First-principles data

With r²SCAN, we obtain for (311) cleavage of MgO [Fm-3m] (interlayer spacing 0.63 Å at the cut, O termination on one face and Mg on the other) (remark: not checked against measurements) a maximum traction under rigid separation of 42.3 GPa and a crack opening at the maximum of the traction–separation curve of 0.8 Å. With PBEsol on rescaled r²SCAN geometries, we obtain for cleavage through a sheet of interstitial H in the (0001) plane of SiC [P63mc] (4H polytype, 24.4 H per nm² or 2 per primitive cell of the plane, neutral cell, cut between atomic planes 1.89 Å apart, with Si outermost on one side and C on the other) (remark: not checked against measurements; the guests by themselves already part the crystal) a maximum traction under rigid separation (estimated at the r2SCAN peak-traction opening) of 0.29 GPa and a relative shift of the maximum traction from the pure-crystal value, estimated at the opening of maximum traction in r2SCAN of -99.5 %. With r²SCAN+rVV10 on r²SCAN geometries, we obtain for (111) cleavage of CdTe [F-43m] (interlayer spacing 2.84 Å at the cut, Cd termination on one face and Te on the other) (remark: not checked against measurements) a maximum traction under rigid separation (estimated at the r2SCAN peak-traction opening) of 8.57 GPa. With r²SCAN+rVV10 on r²SCAN geometries, we obtain for cleavage on the (111) plane of ZnS [F-43m] (cut between atomic planes 2.34 Å apart, with Zn outermost on one side and S on the other) (remark: not checked against measurements; may be of another magnetic state) a maximum traction under rigid separation (estimated at the r2SCAN peak-traction opening) of 17.9 GPa. Calculations on (311) cleavage of MgAl2O4 [Fd-3m] (spinel structure, a cut that shares one atomic plane's atoms between the two sides, with O outermost on both sides) with PBEsol on rescaled r²SCAN geometries (remark: not checked against measurements; this cut was chosen for its relaxed work, and a flat one may break fewer bonds) yield a maximum traction under rigid separation (estimated at the r2SCAN peak-traction opening) of 36.5 GPa. Calculations on (100) cleavage of BaTiO3 [P4mm] (tetragonal perovskite structure, cut between atomic planes 1.99 Å apart, with Ti and O outermost on one side and Ba and O on the other) with PBEsol on rescaled r²SCAN geometries (remark: not checked against measurements; in r2SCAN the structure is unstable, or nearly so, even before it's strained) yield a maximum traction under rigid separation (estimated at the r2SCAN peak-traction opening) of 17.9 GPa. With r²SCAN+rVV10 on r²SCAN geometries, we obtain for cleavage on the (111) plane of NaCl [Fm-3m] (cut between atomic planes 1.62 Å apart, with Na outermost on one side and Cl on the other) (remark: not checked against measurements; may be of another magnetic state) a maximum traction under rigid separation (estimated at the r2SCAN peak-traction opening) of 12.7 GPa.